| Crystal | Space group | System | Theory | Remark | Formation energy [eV] |
|---|---|---|---|---|---|
| KCr4O8 | I4/m | neutral O vacancy (site 1 of 2), 26-atom cell, from the pure elements | r2SCAN+rVV10 | doubtful: it includes the strain energy of another functional's geometry | 4.00 |
| ordered PtS0.8SeTe0.2 | P3m1 | neutral platinum monovacancy (site 4 of 5), 45-atom supercell, referenced to the pure elements | rVV10 | - | 2.71 |
| TiNb2TaC4 | P4/mmm | neutral carbon monovacancy (next to 4 Nb and 2 Ta), 32-atom supercell, referenced to the pure elements | DFT-PBEsol | doubtful | 0.22 |
| ScSi2TaO8 | I-4 | neutral oxygen self-interstitial, 24-atom supercell, referenced to the pure elements | DFT-PBEsol | - | 2.51 |
| LiAlSi2O6 | C222 | neutral aluminum self-interstitial, 40-atom supercell, referenced to the pure elements | DFT-r2SCAN | - | 4.12 |
| Pt7Cu2 | P-31m | neutral Cu vacancy, 27-atom cell, Pt-rich | PET-MAD-S 1.6 (machine-learned potential) | - | 0.68 |
| Sc5RuNi2 | I4/mcm | neutral N interstitial, 32-atom cell, from the pure elements | DFT-PBEsol | - | -2.39 |
| HfRu2FeC | P4/mmm | neutral hafnium-on-ruthenium antisite defect, 30-atom supercell, referenced to the pure elements | MACE-MPA-0 (machine-learned potential) | - | 0.14 |
| Ba2Au5Ge3 | P-4m2 | neutral Au vacancy (site 4 of 4), 30-atom cell, from the pure elements | DFT-PBEsol | - | 0.73 |
| Na4MoN2O2 | P-1 | neutral oxygen monovacancy (4-fold site), 36-atom supercell, referenced to the pure elements | DFT-r2SCAN | - | 5.07 |
| Rb3As2 | C2/c | neutral interstitial hydrogen, supercell of 30 atoms, under arsenic-rich conditions | PET-MAD-S 1.6 (machine-learned potential) | - | -0.30 |
| MgZr2Pt2 | P4/mbm | neutral platinum-on-zirconium antisite defect, 30-atom supercell, referenced to the pure elements | DFT-r2SCAN | - | 1.34 |
| TaNb14Sb | P4/mmm | neutral niobium monovacancy (site 1 of 5), 32-atom supercell, referenced to the pure elements | DFT-HSE06 | doubtful: it includes the strain energy of another functional's geometry | 2.90 |
| Pt8Sb | I4/mmm | neutral antimony-on-platinum antisite defect (next to 11 Pt and 1 Sb), supercell of 27 atoms, under antimony-rich conditions | PET-OMat-S (machine-learned potential) | - | -0.25 |
| Ti2NiAl | P4/mmm | neutral interstitial hydrogen, 32-atom supercell, referenced to the pure elements | DFT-PBEsol | - | -0.49 |
| CsTiTe2 | C2/c | neutral Cs interstitial, 32-atom cell, from the pure elements | PET-OMat-S+D3(BJ) (machine-learned potential) | - | 0.37 |
| Rb2PdF2Cl2 | Pmm2 | neutral chlorine monovacancy, 28-atom supercell, referenced to the pure elements | optPBE-vdW | doubtful: it includes the strain energy of another functional's geometry | 2.55 |
| Hf2Zr4CN5 | Pmmm | neutral carbon-on-nitrogen antisite defect (site 2 of 3), 48-atom supercell, referenced to the pure elements | PET-MAD-S 1.6 (machine-learned potential) | - | 1.49 |
| Fe2PtPdNi8 | P4/mmm | neutral palladium monovacancy, 48-atom supercell, referenced to the pure elements | DFT-r2SCAN | - | 1.14 |
| La8PtPd5 | I-4 | neutral lanthanum monovacancy (next to 3 Pd), 28-atom supercell, referenced to the pure elements | MACE-MPA-0 (machine-learned potential) | - | 1.59 |
| Ag7Al3 | P1 | neutral Ag vacancy (site 5 of 7), 30-atom cell, Al-rich | DFT-PBEsol | - | 0.80 |
| RuWO5 | Pmma | neutral oxygen monovacancy (next to 2 Ru and 1 W), 28-atom supercell, referenced to the pure elements | revTPSS | doubtful: it includes the strain energy of another functional's geometry | 3.17 |
| YTiGe | I4/mmm | neutral germanium monovacancy, 30-atom supercell, referenced to the pure elements | DFT-PBEsol | - | 3.55 |
| Zr2TiSe6 | P-3m1 | neutral selenium monovacancy (site 3 of 3), 36-atom supercell, referenced to the pure elements | HSE06+D3(BJ) | doubtful: it includes the strain energy of another functional's geometry | 4.23 |
| InGa5P3As3 | Pmm2 | neutral arsenic-on-gallium antisite defect (next to 4 As), 24-atom supercell, referenced to the pure elements | SOGGA | - | 2.06 |
| NbWMo6 | P4/mmm | neutral niobium monovacancy, 32-atom supercell, referenced to the pure elements | DFT-r2SCAN | - | 3.94 |
| In7AlAs8 | I-4m2 | neutral In vacancy (site 1 of 3), 32-atom cell, from the pure elements | PET-OMAD-S (machine-learned potential) | - | 3.08 |
| SnGa2O4 | Ama2 | neutral Sn vacancy, 42-atom cell, from the pure elements | DFT-r2SCAN | - | 3.94 |
| Zr3PdZn2 | P4/mmm | neutral palladium monovacancy, 24-atom supercell, referenced to the pure elements | r2SCAN+rVV10 | - | 2.33 |
| MgZn6Te7 | R3m | neutral tellurium self-interstitial, 42-atom supercell, referenced to the pure elements | DFT-PBEsol | - | 1.56 |
| YPd6Al | P4/mmm | neutral yttrium monovacancy, 32-atom supercell, referenced to the pure elements | DFT-r2SCAN | - | 5.29 |
| ordered Ba0.5Ca0.5AuSb | P-3m1 | neutral barium monovacancy, 24-atom supercell, referenced to the pure elements | PET-MAD-S 1.6 (machine-learned potential) | - | 3.99 |